DFT results

According to r2SCAN, RhIrP in F-43m has an imaginary dielectric function ε2 (interband only) at 3 eV of 13 and an imaginary dielectric function ε2 (interband only) at 5 eV of 7.2. At the r2SCAN level, Ca5LaPt6 in Cmmm shows an imaginary dielectric function ε2 (interband only) at 3 eV of 7.1 and an imaginary dielectric function ε2 (interband only) at 5 eV of 6.1. According to r2SCAN, LaMg6Sn6 in Immm has an imaginary dielectric function ε2 (interband only) at 3 eV of 20 and an imaginary dielectric function ε2 (interband only) at 5 eV of 4.4. At the r2SCAN level, TiFe2Pt3 in Pmmm shows an imaginary dielectric function ε2 (interband only) at 3 eV of 18 and an imaginary dielectric function ε2 (interband only) at 5 eV of 8.7.